{"formula": "Sb6SSe4Te4", "sg": "Cm", "case": "sheet, 1 layer", "xc": "rVV10", "cleavage energy [J/m2]": 0.42}
{"formula": "Ti₂CO₂", "sg": "No. 119", "case": "two-dimensional structure, 2L", "xc": "PBE+D3(BJ)", "cleavage energy [J/m2]": 0.57}
{"formula": "ZrTe₂", "sg": "No. 164", "case": "two-dimensional structure, 3L", "xc": "PBE+D3(BJ)", "cleavage energy [J/m2]": 0.61}
{"formula": "Bi₃SbTe₆", "sg": "No. 8", "case": "two-dimensional structure, 1L", "xc": "PBEsol+D3(BJ)", "cleavage energy [J/m2]": 0.81}
{"formula": "HfSSe", "sg": "No. 156", "case": "two-dimensional structure, 2L", "xc": "PBE+D3(BJ)", "cleavage energy [J/m2]": 0.43}
{"formula": "WSSe", "sg": "R3m", "case": "sheet, 1 layer", "xc": "PBE+D3(BJ)", "cleavage energy [J/m2]": 0.59}
{"formula": "Mo₃SSe₄Te", "sg": "No. 8", "case": "two-dimensional structure, 2L", "xc": "PBE+D3(BJ)", "cleavage energy [J/m2]": 0.58}
{"formula": "beta-InSe", "sg": "P63/mmc", "case": "sheet, 2 layers", "xc": "SevenNet-0+D3(BJ) (machine-learned potential)", "cleavage energy [J/m2]": 0.29}
{"formula": "W₂Mo₃S₃Se₇", "sg": "No. 8", "case": "two-dimensional structure, 2L", "xc": "PET-OMAD-S+D3(BJ) (machine-learned potential)", "cleavage energy [J/m2]": 0.90}
{"formula": "molysite (FeCl₃)", "sg": "No. 148", "case": "two-dimensional structure, 3L", "xc": "rVV10", "remark": "not the ground state", "cleavage energy [J/m2]": 0.27}
{"formula": "HfS₂", "sg": "No. 194", "case": "two-dimensional structure, 1L", "xc": "rVV10", "cleavage energy [J/m2]": 0.36}
{"formula": "HfTiSe2Te2", "sg": "P2/m", "case": "sheet, 2 layers", "xc": "PBE+D3(BJ)", "cleavage energy [J/m2]": 0.53}